{"formula": "Ti2Ru4RhAl3", "sg": "P4mm", "case": "-2.25% biaxial strain in the (110) plane, other dimensions held", "xc": "PBEsol", "density of states within about 0.2 eV of the Fermi level [states/eV per atom]": 0.458, "mean in-plane stress, positive in tension [GPa]": -13.50}
{"formula": "W3Pt", "sg": "Pm-3m", "case": "on the lattice of Fe3Pt", "xc": "vdW-DF-cx", "density of states within about 0.2 eV of the Fermi level [states/eV per atom]": 0.597, "mean Fermi velocity [10⁵ m/s]": 8.145}
{"formula": "ZrHfSi2", "sg": "P21/m", "xc": "r2SCAN", "density of states within about 0.2 eV of the Fermi level [states/eV per atom]": 0.221}
{"formula": "TiNbCN", "sg": "P4/mmm", "xc": "SCAN", "density of states within about 0.2 eV of the Fermi level [states/eV per atom]": 0.372, "mean Fermi velocity [10⁵ m/s]": 7.433}
{"formula": "SiC", "sg": "P63/mmc", "xc": "PBEsol", "density of states within about 0.2 eV of the Fermi level [states/eV per atom]": 0.117, "energy relative to the P3m1 structure [meV/atom]": 707.9}
{"formula": "Zr", "sg": "Ibam", "xc": "SCAN", "density of states within about 0.2 eV of the Fermi level [states/eV per atom]": 1.029}
{"formula": "RuIr2Co", "sg": "C2/m", "case": "-1.6% biaxial strain in the (001) plane", "xc": "WC", "density of states within about 0.2 eV of the Fermi level [states/eV per atom]": 1.171, "mean Fermi velocity [10⁵ m/s]": 4.179, "spin polarisation near the Fermi level [%]": -2.71, "largest spin moment on one atom [μB]": 1.012}
{"formula": "Sc3CoC4", "sg": "Immm", "xc": "PBE", "density of states within about 0.2 eV of the Fermi level [states/eV per atom]": 0.386}
{"formula": "Mn2PCl", "sg": "P3m1", "case": "spins alternating (0001) planes", "xc": "PW91", "density of states within about 0.2 eV of the Fermi level [states/eV per atom]": 0.736, "mean Fermi velocity [10⁵ m/s]": 1.653, "spin polarisation near the Fermi level [%]": 4.09, "largest spin moment on one atom [μB]": 3.395}
{"formula": "NbTaV2Si4", "sg": "Pmmm", "xc": "RPBE", "density of states within about 0.2 eV of the Fermi level [states/eV per atom]": 0.581}
{"formula": "Pd3Ge", "sg": "Pm-3m", "xc": "PBE", "remark": "doubtful", "density of states within about 0.2 eV of the Fermi level [states/eV per atom]": 0.279}
{"formula": "TaNb3C2N2", "sg": "Pmm2", "case": "+1% biaxial strain in the (001) plane", "xc": "BLYP", "density of states within about 0.2 eV of the Fermi level [states/eV per atom]": 0.597, "energy relative to the unstrained cell [meV/atom]": 4.568, "mean in-plane stress, positive in tension [GPa]": 6.063}
{"formula": "YGaTe2H2", "sg": "Pmm2", "xc": "PBEsol", "density of states within about 0.2 eV of the Fermi level [states/eV per atom]": 0.199}
{"formula": "heazlewoodite (Ni3S2)", "case": "+1.5% biaxial strain in the (0001) plane", "xc": "rev-vdW-DF2", "density of states within about 0.2 eV of the Fermi level [states/eV per atom]": 0.425, "energy relative to the unstrained cell [meV/atom]": 4.914, "mean in-plane stress, positive in tension [GPa]": 4.034}
{"formula": "MnCoNi6", "sg": "P4/mmm", "xc": "PBEsol", "density of states within about 0.2 eV of the Fermi level [states/eV per atom]": 1.180, "spin polarisation near the Fermi level [%]": -60.88, "shear modulus (Hill average) [GPa]": 105.8, "Young's modulus (Hill average) [GPa]": 272.4, "elastic constant C11 [GPa]": 300.3, "elastic constant C12 [GPa]": 171.0}
{"formula": "Cd4Sb2O", "sg": "I4/mmm", "xc": "RPBE", "density of states within about 0.2 eV of the Fermi level [states/eV per atom]": 0.258}